Computed values

Compound  Case  Theory  Remark  Molecular adsorption energy, E(surface + molecule) − E(surface) − E(molecule) [eV]
amorphous SiO2 surface bearing 4.1 OH groups per nm²  H2 adsorbed on a full inhibitor layer of 1,2,4-triazole (bound by triazole + OH* → C2H2N3* + H2O; 3.4 per nm²), 1.45 nm² surface unit cell  optB88-vdW//r²SCAN+rVV10  r2SCAN+rVV10 missed its lab check on layers' densities and losses; one patch of a glass that a learned potential made; the slab has a lower form  -0.15